monoclinic Ga₂O₃, F at an interstitial site (Fᵢ) by r2SCAN => Bader charge of the F atom in charge state -1 -0.82 e
amorphous Al2O3 with 7.2 OH per nm², MoCl5 adsorbed on a full inhibitor layer of pyrrole (bound by pyrrole + OH* → C4H4N* + H2O; 2.7 per nm²), less one molecule per cell,, 1.11 nm² cell, gas at 10 Pa by transition-state theory on r2SCAN+rVV10 (remark: not checked against measurements; one patch of a glass that a learned potential made; the slab has a lower form; with estimated vibrations) => log10(θ) at adsorption-desorption equilibrium for the intact molecule, 400 °C, reactions ignored -0.5